crystal, space group, case, theory, result
Zr3InN, Cmcm, "neutral V_In, 30 atoms per supercell", optB88-vdW, density of states within about 0.4 eV of the Fermi level 0.662 states/eV per atom
Mn6CoGe, C2/m, -, MACE-MPA-0 (machine-learned potential), volume 11.5 Å³/atom
Mg2IrZn2, C2/c, "(001) surface, 13.2 Å film", r2SCAN, work function 3.72 eV
PdAu2In, I-4m2, "neutral Pd_In, 32-atom supercell, referenced to the pure elements", PBEsol, defect formation energy 0.38 eV